Formula & Symmetry & Case & Theory & Remark & Result \\
\hline
ThSiSe & I4/mmm & - & TPSS & - & density of electronic states g(E) within roughly 0.4 eV on either side of the Fermi level 0.209 states/eV per atom \\
Zn2SeTe & P3m1 & - & LDA & without LO-TO splitting & top zone-centre optical mode 222 cm⁻¹ \\
Bi$_{3}$SbO$_{2}$Te$_{4}$ & Cm & at the lattice parameters of Bi$_{3}$SbO$_{2}$Se$_{4}$ & HSE06 & - & computed electronic band gap 0.9 eV \\
CeSn$_{3}$O$_{8}$ & Pm$\bar{3}$m & - & HSE06 & - & crystal density 7.582 g/cm^3; mean nearest-neighbour distance 2.217 angstrom; unit-cell parameter a 5.152 angstrom; avg. distance from Ce to its 8 NNs 2.297 angstrom; avg. distance from Sn to its 8 NNs 2.210 angstrom \\
wolframite InNbO$_{4}$ & - & - & HSE06 & - & lowest optical phonon frequency at Γ (imaginary shown as negative) 119.1 cm⁻¹ \\
Al$_{3}$AsSb$_{2}$ & I$\bar{4}$m2 & -1.2% (001) biaxial strain & TPSS & - & atomic volume 27 A^3/atom \\
Ca$_{2}$Cu$_{2}$SbAs & P$\bar{6}$m2 & - & r2SCAN & - & crystal density 5.164 g/cm^3; mean nearest-neighbour distance 2.708 angstrom; unit-cell parameter a 4.305 angstrom; unit-cell edge length c 8.093 angstrom; average Sb-site bond length (3 nearest neighbors) 2.485 angstrom \\
NbWSi$_{2}$C$_{4}$ & P3m1 & - & r2SCAN+SOC & - & formation energy 0.1 eV/atom \\
SrGeF$_{6}$ & Fm$\bar{3}$m & - & r2SCAN & - & atomic volume 19 A^3/atom \\
NaCuGaBO$_{4}$ & I$\bar{4}$ & - & PBEsol & - & compression modulus 133 GPa \\
MgHg$_{3}$SeTe$_{3}$ & Cm & - & mBJ & - & directionally averaged hole effective mass (harmonic mean) 0.164 m0 \\
Ti$_{6}$InGa & P$\bar{6}$m2 & - & PBEsol & - & compression modulus 123 GPa \\
L12 TiCo$_{3}$ & Pm$\bar{3}$m & -0.75% (001) biaxial strain & MACE-MPA-0 (machine-learned potential) & without LO-TO splitting & top zone-centre optical mode 286 cm⁻¹ \\
Ti$_{6}$CoSe$_{2}$ & P$\bar{6}$2m & - & PBEsol & - & atomic volume 15 A^3/atom \\
Mg3ZnIn2 & P4/mmm & - & HSE06 & - & density of electronic states g(E) within roughly 0.2 eV on either side of the Fermi level 0.348 states/eV per atom \\
ZnGa$_{2}$SiO$_{6}$ & P$\bar{3}$m1 & - & PBEsol+U+D3(BJ) & - & computed electronic band gap 1.0 eV \\